Li2YAu4 (I4/mmm) was studied in r2SCAN, where its mass density equals 11.59 g/cm3, its E_hull (compound itself excluded from the hull) equals 5 meV per atom, its energy of cohesion equals 3.69 eV/atom and its electronic density of states at the Fermi level N(EF) equals 0.43 per eV per atom.
Within r2SCAN, CuTcO4 (#2) is found to have a net magnetic moment μ of 0.00 Bohr magnetons per atom.
The (051) surface of Pa3O (Immm) was studied in r2SCAN, where its work function Φ equals 3.23 eV.
Within r2SCAN, Ti16WRu15 (Fm-3m) is found to have a formation energy per atom of -0.79 eV/atom.
BaBe3B (#194) was studied in r2SCAN, where its formation energy per atom equals 0.14 eV/atom.
The (031) surface of Pd3Ge (Pnma) was studied in r2SCAN, where its E_surf equals 1.48 J m⁻².
Rb6K2Na3InAl4F24 (#8) was studied in HSE06, where its theoretical Eg equals 6.27 eV.
Within r2SCAN, Mn2TiO6 (#58) is found to have a mass density of 4.88 g/cm3, an E_hull (compound itself excluded from the hull) of 13 meV per atom and an energy of cohesion of 5.57 eV/atom.
Within r2SCAN, Ge2S3(0001) (#162) is found to have an E_surf of 0.02 J m⁻².
Na3LiDy4Pd24O32 (#44) was studied in HSE06 (remark: 4f moments left out), where its net magnetic moment μ equals 0.00 Bohr magnetons per atom.
Ag2CdSnSe2S2 (C2) was studied in r2SCAN+rVV10, where its atomic volume equals 25.8 Å^3/atom.
The neutral Va_O defect in VSbO5 (#52) (under oxygen-rich conditions) was studied in r2SCAN, where its E_form equals 2.56 eV.
Within r2SCAN, ordered GeTe0.5Se0.5 (#160) is found to have a mass density of 5.66 g/cm3, an E_hull (compound itself excluded from the hull) of 65 meV per atom and an energy of cohesion of 3.22 eV/atom.
Ca2ZrO3(10-12) (#194) was studied in r2SCAN, where its E_surf equals 1.22 J m⁻².
Within r2SCAN, Ti4P3 (#220) is found to have a formation energy per atom of -1.25 eV/atom.
YRhO3(130) (#63) was studied in r2SCAN, where its E_surf equals 1.50 J m⁻².